| crystal | system | method | remark | result |
|---|---|---|---|---|
| beta-silicon nitride | interstitial Si (Siᵢ), net magnetization 0 μB (q = -2), 1 μB (q = -3) | r2SCAN | a lower electronic state was found; from an extrapolated curve; such values missed their lab check | relaxation energy (charge -3, from the geometry of charge -2) 0.49 eV |
| bare W(110) slab | reaction HfCp(NMe2)3 → Hf(C5H5)(NMe2)2* + NMe2* (HfCp(NMe2)3 = (cyclopentadienyl)tris(dimethylamido)hafnium) at a full inhibitor layer of 2,2,6,6-tetramethyl-3,5-heptanedione (enol) (bound by Hthd → C11H19O2* + ½ H2; 1.3 per nm²), in-plane cell area 1.48 nm² | r²SCAN+rVV10 | not checked against measurements; from a constrained structure, not a true saddle; the inhibitors move aside, over an unknown barrier | transition-state energy (relative to the separated reactants) 2.58 eV; activation barrier (from the adsorbed state) 3.37 eV; shift of the transition-state energy by the inhibitor (inhibited less uninhibited surface, each at its best site) 5.55 eV |